Calculated properties

Task: estimate the rSCAN result for Ba3SrGe2O6 (space group P-3m1) (biaxially strained by +2% in the (10-10) plane).
Answer: hole mass (harmonic mean over directions) 0.975 m_e

Task: estimate the AM05 result for GeTiO3 (space group P4mm).
Answer: hole mass (harmonic mean over directions) 0.651 m_e

Q: What does SOGGA give for Cd4SnO5 (space group I4)?
A: The hole mass (harmonic mean over directions) is 1.116 m_e.

Task: estimate the r2SCAN result for Sr2Ca2Sb2Se (space group I4/mmm).
Answer: hole mass (harmonic mean over directions) 0.378 m_e

Task: estimate the PBEsol result for Cd3HgSeS3 (space group Imm2).
Answer: hole mass (harmonic mean over directions) 0.130 m_e and energy relative to the Amm2 order 3.937 meV/atom

Task: estimate the r2SCAN result for Ba4SnGe3O12 (space group P1) (biaxially strained by +1% in the (001) plane).
Answer: hole mass (harmonic mean over directions) 3.068 m_e, energy relative to the unstrained cell 0.903 meV/atom and mean in-plane stress, positive in tension 1.056 GPa

Task: estimate the mBJ result for Hg2Mg3S4Se (space group R3m) (same cell size and shape as Pb2Mg3S4Se).
Answer: hole mass (harmonic mean over directions) 0.577 m_e

Task: estimate the r2SCAN result for C12H12O4 (space group C2/m) (at 4.5 GPa) (remark: doubtful).
Answer: hole mass (harmonic mean over directions) 1.390 m_e

Q: What does PBEsol give for RbCaH3 (space group Pm-3m)?
A: The hole mass (harmonic mean over directions) is 1.311 m_e.

Task: estimate the PBEsol result for BaSr2CaTe4 (space group P2/m).
Answer: hole mass (harmonic mean over directions) 0.349 m_e, shear modulus (Hill average) 20.99 GPa, Young's modulus (Hill average) 52.65 GPa, Poisson's ratio (Hill average) 0.254 and longitudinal speed of sound in a polycrystal 3.603 km/s

Task: estimate the r2SCAN result for Li6TaBiO8 (space group Fmm2) (-1% uniaxial deformation along [010]) (remark: doubtful).
Answer: hole mass (harmonic mean over directions) 2.641 m_e

Task: estimate the PBEsol result for Hf4Pd4TlInSb2 (space group I-4).
Answer: hole mass (harmonic mean over directions) 0.498 m_e

Task: estimate the HSE06+D3(BJ) result for CH8N4O4S (space group P-1) (under an applied pressure of 0.5 GPa) (remark: doubtful).
Answer: hole mass (harmonic mean over directions) 4.427 m_e

Q: What does PBEsol+D3(BJ) give for MgSn2Zn3O6 (space group P4mm) (remark: doubtful: the gap is so narrow that the bands may be inverted)?
A: The hole mass (harmonic mean over directions) is 0.781 m_e.

Task: estimate the rev-vdW-DF2 result for C3Se2 (space group Cmce).
Answer: hole mass (harmonic mean over directions) 0.535 m_e

Task: estimate the r2SCAN+D3(BJ) result for C6H14S5 (space group C2) (under an applied pressure of 3 GPa).
Answer: hole mass (harmonic mean over directions) 1.427 m_e